Calculated properties

LiAlO2 (space group Pnma) by r2SCAN+rVV10 => density 3.57 g/cm³, energy above competing phases 42 meV/atom, cohesive energy 5.74 eV/atom; vs expt.: LiAlO2 (γ, P41212): density = 2.615 g/cm³
Re2Al (space group I4/mmm), (110) surface by r2SCAN => work function 4.74 eV
BAsO3 (space group Pna2_1) by HSE06 => theoretical band gap 6.16 eV
Al2VO5 (space group C2/c) by r2SCAN => volume 9.2 Å³/atom
Y3Pd7Au2 (space group Cmmm) by r2SCAN => volume 17.6 Å³/atom
HfNbO4 (space group Cmmm) by r2SCAN+rVV10 => shear modulus 88 GPa, Young's modulus 235 GPa
MgMoO4 (space group P-1) by r2SCAN+U => density 3.54 g/cm³, energy above competing phases -51 meV/atom
Re2IrAl3Ge2 (space group P4mm) by r2SCAN (remark: the magnetic order is undecided) => net moment 0.01 μB/atom
Nb2RuB2 (space group P4/mnc) by r2SCAN => phonon-limited resistivity at 300 K 66.2 μΩ cm
Na6ZnO4 (space group P63mc) by r2SCAN, at 300 K with vibrations => volume at 300 K with vibrations by r2SCAN 13.25 Å³ per atom
LiNbO3-type NiTiO3 by r2SCAN => energy of formation -2.47 eV/atom; vs expt.: NiTiO3 (R-3): formation enthalpy = -1202.4 kJ/mol (298 K)
NSOF7 (space group P1) by rev-vdW-DF2 => volume 14.8 Å³/atom
Li2LaY2Ga (space group P4/mmm) by r2SCAN => highest vibration at Γ, without the longitudinal shift 313 cm⁻¹, lowest optical vibration 55 cm⁻¹, frequency of La in step with its own copies 65 cm⁻¹
HgGa2Se2 (space group P-3m1) by HSE06+D3 => volume 24.9 Å³/atom
CrTiO2N (space group Cc) by PBEsol => shear modulus 104 GPa, Young's modulus 272 GPa
Rh3VO6 (space group R3) by r2SCAN+U (remark: the magnetic order is undecided) => net moment 0.20 μB/atom